Calculated properties

r²SCAN predicts that ordered Hg0.25Zn0.75S in #215 has a distance to the convex hull of 25 meV atom⁻¹, an E_coh of 2.86 eV atom⁻¹, a crystallographic density Dx of 5.18 g/cc and an E_form (SOC) of -0.776 eV atom⁻¹.